First-principles data

When the transition state of the gas-phase reaction Hf(CH3O)3Cp + cyclo[NHSiH2NHSiH2] → Hf(cyclo[NSiH2NHSiH2])(CH3O)2Cp + CH3OH (singlet path; second reactant: a molecular model of a silazane ring of two Si; surface modeled: silicon nitride) is calculated with ωB97X-D3(BJ), the incipient H–O bond distance is 1.11 Å and the Mayer bond order between the bond-forming H and O atoms is 0.62.
When the gas-phase dissociative ionization e⁻ + AlPhCl2 → AlPhCl + Cl⁺ + 2 e⁻ is calculated with ωB97M-V//ωB97X-D3(BJ) (remark: not checked against measurements), the reaction threshold energy from thermochemistry at 0 K is 18.20 eV.
When Ge on C's site in 4H-SiC (P63mc) (4H polytype, hexagonal (h) C site, charge +2, 2 unpaired electrons, no free-carrier scattering, averaged over directions) is calculated with PBEsol (partly with r²SCAN force constants) + T-matrix and Boltzmann transport (remark: the same calculation in r2SCAN missed its lab check on dopants that give free carriers; the defect's scattering is probably a little low; leaves out scattering by the defect's spin or reorientation; rough, as it's largely extrapolated to long waves; rough, as its electronic state depends on the k-points; the force constants are rough; sensitive to a small gap between the defect's levels), the phononic thermal conductivity at room temperature with 1 × 10²¹ defects per cubic centimetre is 25.0 W/mK.
When free-standing defect-free h-BN monolayer with one Na adatom, at 4% biaxial tensile strain is calculated with rev-vdW-DF2 on r²SCAN+rVV10 geometries (remark: the same calculation in r2SCAN+rVV10 missed its lab check), the E_bind at the most favourable binding site, free-atom reference, positive when bound is 0.15 eV and the saddle-point energy for permeation relative to the free atom is 8.25 eV.
We ran r²SCAN ΔSCF on r²SCAN+rVV10 geometries on an O atom (bonded to C, and to Al of the surface) of intact adsorbed EtCOOH on bare α-Al2O3(0001) (coverage 0.73 per nm²) (remark: not checked against measurements; at best metastable, as a reacted form is lower; less sure, as electrons probably drifted into a level that the hole pulls down) and found that its core-level O 1s binding-energy shift (relative to O bonded to C in gaseous EtCOOH) is 1.35 eV and its final-state (screening) part of the O 1s shift (relative to O bonded to C in gaseous EtCOOH) is -1.05 eV.
We ran r²SCAN+rVV10 on rutile TiO2 ((111) film strained 50% of the way to the lattice of MoO2, space group C2/c, the ideal rutile cell's axes a ≤ b) (remark: this method missed its lab check; r2SCAN+rVV10 missed a lab check of how strain shifts anatase's soft mode; undoped rutile TiO2 comes out much too soft) and found that its soft-mode frequency (E ∥ a) is 102 cm-1, its soft-mode wavenumber along b is 102 cm-1, its frequency of the soft mode polarized along c is 86 cm-1, its fractional soft-mode contribution to ε_ion along a is 0.28, its soft-mode fraction of the ionic dielectric constant along b is 0.28 and its relative weight of the soft mode in the phonon part of the permittivity (E ∥ c) is 0.40.
When Si2Cl6(ads) on hex. MoSi2(10-11) (Si-term.) is calculated with rev-vdW-DF2, the change in zero-point vibrational energy (ZPVE) upon adsorption is 0.02 eV, the sum of net atomic Bader charges over the adsorbate is -0.07 e, the ΔWF on adsorption, 1.07 nm² per adsorbate is -0.12 eV and the ω_max of the adsorbate (harmonic) is 588 cm-1.
We ran harmonic transition-state theory on RPBE//rev-vdW-DF2 on the reaction O2* → 2 O* on Rh(111) precovered with 2.0 CH2CHCH2 per nm² (1.01 nm² cell) (remark: any barrier to entering the layer is left out) and found that its log₁₀ of the reaction probability per gas-surface collision at 300 °C, without blocking by the layer is 0.0.
When SiH3(NiPr2) adsorbed on bare Si(100), with buckled dimers (p(2×2)) (coverage 0.85 per nm², reacted: split into SiC6H16N (on Si) and H (on Si), 1 Si-H bond opened) is calculated with rev-vdW-DF2//r²SCAN+rVV10 (remark: the same calculation in r2SCAN+rVV10 missed its lab check; other products may be lower), the ΔE_ads, reactive, from the gas phase (exothermic < 0) is -2.36 eV.
We ran optB88-vdW//r²SCAN+rVV10 on the reaction O-H* + MoO2Cl2 → O-MoO2Cl* + HCl at a full inhibitor layer of (dimethylamino)trimethylsilane (bound by SiMe3(NMe2) + H* → SiC3H9* + C2H7N; 2.5 per nm²) on amorphous HfO2 surface with an OH density of 6.7 nm⁻² (1.19 nm² cell) (remark: not checked against measurements; an unconfirmed saddle; one patch of a glass that a learned potential made) and found that its transition-state energy relative to the separated reactants is -0.29 eV, its activation barrier relative to the adsorbed state is 0.80 eV and its inhibitor-induced shift in transition-state energy (inhibited minus uninhibited surface, each at its best site) is 0.68 eV.
When ReCoB (Pnma) (r2SCAN structure, axes b < a < c) is calculated with PBEsol + Boltzmann transport with a constant mean free path (remark: the same calculation in r2SCAN missed its lab check; a component's sign depends on the scattering that is assumed; so anisotropic that a polycrystal's value can lie far from the mean), the low-field ordinary Hall constant at 295 K for a field applied along the a direction (positive if hole-like) is -1.20 ×10⁻¹⁰ m³/C, the low-field ordinary Hall constant at 295 K for a field applied along the b direction (positive if hole-like) is -5.21 ×10⁻¹⁰ m³/C, the RH (ordinary, B → 0, B ∥ c, T = 295 K, negative if electron-like) is 0.047 ×10⁻¹⁰ m³/C and the orientationally averaged weak-field ordinary Hall coefficient at 295 K is -2.12 ×10⁻¹⁰ m³/C.
When the gas-phase reaction Fe(vtms)(CO)4 → Fe(CO)4 + SiMe3(vinyl) (vtms: vinyltrimethylsilane) is calculated with a collision-limit estimate on ωB97M-V//PBE0-D3(BJ) (remark: not checked against measurements; unsure, as CCSD(T) disagrees; a ground state's spin is unsure), the upper limit of log10 k∞ (k∞ in s⁻¹) at 200 °C is 8.6, the upper limit of log10 k∞ (k∞ in s⁻¹) at 300 °C is 10.8 and the upper limit of log10 k∞ (k∞ in s⁻¹) at 400 °C is 12.4.
We ran PBE0-D3(BJ)//ωB97X-D3(BJ) on the gas-phase dissociative electron attachment e⁻ + Htfac → CH3C(O)CHC(CF2)OH + F⁻ (parent molecule: trifluoroacetylacetone (enol)) (remark: not checked against measurements) and found that its reaction threshold energy from thermochemistry at 0 K is 1.47 eV.
When V_O defect in the interface region of SiO2 on Si(001) (0.0 Å into the Si from interface 1, total charge 0, reaction: Si-Si + HF → Si-F + H-Si) is calculated with HSE06 (remark: one path at one site in one model; an end point may not be fully relaxed; the path dips below its end; not checked against measurements), the final-state energy, EFS, with the bare neutral site and HF in the gas phase as the energy zero is 0.01 eV.
When gaseous ZnI⁺ (singlet, cation of: zinc monoiodide) is calculated with ωB97X-D3(BJ), the distance between Zn and I is 2.361 Å.
We ran ωB97M-V//r²SCAN+rVV10 on the reaction O-H* + O-ZnMe* → (O)2Zn* + CH4 (later ligand exchange; following O-H* + ZnMe2 → O-ZnMe* + CH4; the grafted Zn is bonded to one O of the surface) on amorphous SiO2 surface with an OH density of 4.1 nm⁻² (1.45 nm² cell) (remark: r2SCAN+rVV10 missed its lab check on barriers; may be largely strain; one patch of a glass that a learned potential made) and found that its activation barrier is 1.37 eV and its backward barrier from the adsorbed products is 1.42 eV.
We ran r2SCAN on a Zn atom (bonded to 4 O; 2.83 Å from the defect) at an O vacancy holding one H (charge +1; as H on metal; the missing O was bonded to 1 In and 2 Zn; nearest metals Zn at 1.8 Å, In at 2.0 Å, Zn at 2.8 Å, Zn at 2.9 Å and Zn at 3.0 Å) in amorphous In-Ga-Zn oxide (In:Ga:Zn = 1:1:2) (remark: not checked against measurements; a learned potential made the glass; without the cell's charged background, about 0.2 eV higher per unit of positive charge; with the core hole its sign may differ) and found that its initial-state zinc 1s core-electron binding energy minus its mean value in the film without defects is 0.44 eV and its Zn 1s BE shift (initial state only, same atom, defective minus pristine) is 0.32 eV.
We ran CCSD(T)//ωB97X-D3(BJ) on the gas-phase dissociative ionization e⁻ + SiH3Ph → SiH2Ph + H⁺ + 2 e⁻ (remark: not checked against measurements) and found that its reaction threshold energy from thermochemistry at 0 K is 17.44 eV.
We ran ωB97X-D3(BJ) on gaseous CoI⁻ (quartet, anion of: cobalt monoiodide) (remark: a ground state's spin is unsure) and found that its vibrational zero-point energy is 0.011 eV and its harmonic frequency ωe is 177 cm-1.
We ran PBEsol on Mg-Sn co-doped h-BN-like AlN (12.5% Mg, 12.5% Sn of cation sites), constrained to be planar (stress-free, one quasi-random Al36Mg6Sn6N48 cell) (remark: not checked against measurements) and found that its a is 3.378 Å and its c lattice parameter is 4.297 Å.
When CH2* decomposition to CH* + H* over Mo/N-terminated β-Mo2N(001) is calculated with rev-vdW-DF2 (remark: not checked against measurements), the surface reaction energy ΔE, each adsorbate in its own cell is -0.59 eV.
When an H on metal at an O vacancy holding two H (charge 0) in a-GaZnO (Ga:Zn = 2:1) is calculated with HSE06 on r²SCAN geometries (remark: such values missed their lab check, which had only other elements; a learned potential made the glass), the absolute ²H quadrupole coupling constant C_Q, averaged over 4 sites is 0.085 MHz, the smallest ²H NMR quadrupolar coupling magnitude C_Q in a set of 4 sites is 0.071 MHz, the max. absolute ²H QCC (C_Q, 4 sites) is 0.099 MHz and the variability (1 SD) in the magnitude of the ²H QCC (C_Q) across 4 sites is 0.013 MHz.
We ran ωB97X-D3(BJ) on the gas-phase ligand exchange TiBr4 + SiH2I2 → TiBr3I + SiH2BrI and found that its reaction entropy ΔSr (298 K, 1 bar) is 15.9 J/(mol K) and its ΔZPE_rxn is 0.4 kJ/mol.
We ran scalar-relativistic r²SCAN on the bromine–indium neutral-atom pair in isolation (lowest electronic state found) and found that its E(next) − E(lowest) for the electron configurations found at R = 0.3 Å is 0.43 eV, its E(next) − E(lowest) for the electron configurations found at R = 0.4 Å is 0.34 eV, its E(next) − E(lowest) for the electron configurations found at R = 0.5 Å is 0.32 eV, its E(next) − E(lowest) for the electron configurations found at R = 0.6 Å is 0.26 eV, its E(next) − E(lowest) for the electron configurations found at R = 0.7 Å is 0.06 eV and its E(next) − E(lowest) for the electron configurations found at R = 0.8 Å is 0.52 eV.